{"compound": "Ba2CuFeO5", "space_group": "Pmmm", "method": "r2SCAN+U", "incompressibility [GPa]": 126, "modulus of rigidity (G) [GPa]": 71, "Young's modulus of elasticity [GPa]": 179}
{"compound": "Rb2RaH4 (rubidium radium hydride)", "space_group": "I-42d", "method": "r2SCAN+rVV10", "incompressibility [GPa]": 19, "modulus of rigidity (G) [GPa]": 14, "Young's modulus of elasticity [GPa]": 33}
{"compound": "TlLuTe2 (thallium lutetium telluride)", "space_group": "P-3m1", "method": "r2SCAN+rVV10", "incompressibility [GPa]": 37, "modulus of rigidity (G) [GPa]": 21, "Young's modulus of elasticity [GPa]": 53}
{"compound": "Pd3Tl intermetallic", "space_group": "Pm-3m", "method": "DFT-r2SCAN", "incompressibility [GPa]": 148, "modulus of rigidity (G) [GPa]": 23, "Young's modulus of elasticity [GPa]": 66}
{"compound": "Ba3Pt2 intermetallic", "space_group": "P-3m1", "method": "r2SCAN+rVV10", "incompressibility [GPa]": 20, "modulus of rigidity (G) [GPa]": 8, "Young's modulus of elasticity [GPa]": 20}
{"compound": "Ti3Nb2Ge3", "space_group": "P63/mcm", "method": "DFT-r2SCAN", "incompressibility [GPa]": 149, "modulus of rigidity (G) [GPa]": 67, "Young's modulus of elasticity [GPa]": 176}
{"compound": "LiRhBi intermetallic", "space_group": "P4/nmm", "method": "r2SCAN+rVV10", "incompressibility [GPa]": 56, "modulus of rigidity (G) [GPa]": 21, "Young's modulus of elasticity [GPa]": 57}
{"compound": "BaCuP (barium copper phosphide)", "space_group": "P63/mmc", "method": "r2SCAN+rVV10", "incompressibility [GPa]": 66, "modulus of rigidity (G) [GPa]": 42, "Young's modulus of elasticity [GPa]": 104}
{"compound": "AcPaO4 (actinium protactinium oxide)", "space_group": "R-3m", "method": "r2SCAN+rVV10", "incompressibility [GPa]": 184, "modulus of rigidity (G) [GPa]": 72, "Young's modulus of elasticity [GPa]": 192}
{"compound": "Cs2PdBr4 (cesium palladium bromide)", "space_group": "I4/mmm", "method": "r2SCAN+rVV10", "incompressibility [GPa]": 11, "modulus of rigidity (G) [GPa]": 6, "Young's modulus of elasticity [GPa]": 15}